Within HSE06 on r²SCAN+rVV10 geometries, polar orthorhombic (Pca21) ZrO₂ (coherent with the (111) plane of the polar phase at +2% biaxial strain, in its own most stable orientation) (remark: not checked against measurements) is found to have a HOMO offset relative to the polar Pca2_1 film, with levels aligned at the anions of 0.00 eV and an E_CBM − E_CBM(polar Pca21 film), aligned at the anions of 0.00 eV.

monoclinic (P21/c) Hf0.5Zr0.5O2 with Ce on 6.25% of the cation sites (clamped to the polar phase's (001) plane at -2% biaxial strain, in its own lowest orientation, one quasi-random Hf15Zr15Ce2O64 cell) was studied in HSE06 on r²SCAN+rVV10 geometries (remark: not checked against measurements), where its HOMO offset relative to the polar Pca2_1 film, with levels aligned at the anions equals -0.11 eV and its E_CBM − E_CBM(polar Pca21 film), aligned at the anions equals 0.08 eV.

Within HSE06 on r²SCAN+rVV10 geometries, polar orthorhombic (Pca21) ZrO2 with Gd on 6.25% of the cation sites and compensating vacancies on 1.56% of the O sites (clamped to the polar phase's (001) plane at +1% biaxial strain, in its own lowest orientation, one quasi-random Zr30Gd2O63 cell) (remark: not checked against measurements; 4f levels left out) is found to have a HOMO offset relative to the polar Pca2_1 film, with levels aligned at the anions of -0.01 eV and an E_CBM − E_CBM(polar Pca21 film), aligned at the anions of 0.01 eV.

HfO₂ in the orthorhombic Pbcn structure (coherent with the (001) plane of the polar phase at -3% biaxial strain, in its own most stable orientation) was studied in HSE06 on r²SCAN+rVV10 geometries (remark: not checked against measurements), where its HOMO offset relative to the polar Pca2_1 film, with levels aligned at the anions equals -0.49 eV and its E_CBM − E_CBM(polar Pca21 film), aligned at the anions equals 0.06 eV.

polar Pca2₁ HfO₂ containing Sr on 3.12% of cation sites together with compensating O-site vacancies on 1.56% of O sites (coherent with the (111) plane of the polar phase at 0% biaxial strain, in its own most stable orientation, one SQS supercell (Hf₃₁SrO₆₃)) was studied in HSE06 on r²SCAN+rVV10 geometries (remark: not checked against measurements), where its HOMO offset relative to the polar Pca2_1 film, with levels aligned at the anions equals 0.00 eV and its E_CBM − E_CBM(polar Pca21 film), aligned at the anions equals 0.00 eV.

the tetragonal polymorph of HfO₂ (P42/nmc) with silicon replacing 6.25% of the host cations (coherent with the (111) plane of the polar phase at +1% biaxial strain, in its own most stable orientation, one SQS supercell (Hf₃₀Si₂O₆₄)) was studied in HSE06 on r²SCAN+rVV10 geometries (remark: not checked against measurements; the tetragonal cell is distorted, and is tetragonal only on average), where its HOMO offset relative to the polar Pca2_1 film, with levels aligned at the anions equals -0.04 eV and its E_CBM − E_CBM(polar Pca21 film), aligned at the anions equals 0.12 eV.

monoclinic (P21/c) ZrO2 with Ca on 3.12% of the cation sites and compensating vacancies on 1.56% of the O sites (clamped to the polar phase's (111) plane at +3% biaxial strain, in its own lowest orientation, one quasi-random Zr31CaO63 cell) was studied in HSE06 on r²SCAN+rVV10 geometries (remark: not checked against measurements), where its HOMO offset relative to the polar Pca2_1 film, with levels aligned at the anions equals -0.15 eV and its E_CBM − E_CBM(polar Pca21 film), aligned at the anions equals -0.13 eV.

polar Pca2₁ ZrO₂ containing Y on 6.25% of cation sites together with compensating O-site vacancies on 1.56% of O sites (coherent with the (001) plane of the polar phase at +2% biaxial strain, in its own most stable orientation, one SQS supercell (Zr₃₀Y₂O₆₃)) was studied in HSE06 on r²SCAN+rVV10 geometries (remark: not checked against measurements), where its HOMO offset relative to the polar Pca2_1 film, with levels aligned at the anions equals -0.02 eV and its E_CBM − E_CBM(polar Pca21 film), aligned at the anions equals 0.04 eV.